{"compound": "BiSb3Te6", "space_group": "Pm, monoclinic", "method": "PET-OMat-S+D3(BJ) (machine-learned potential)", "volume [Å³/atom]": 32.4}
{"compound": "ordered BiSbS1.5Te1.5", "system": "two-dimensional (2D) nanosheet", "method": "WC", "remark": "doubtful", "ionization potential [eV]": 6.03}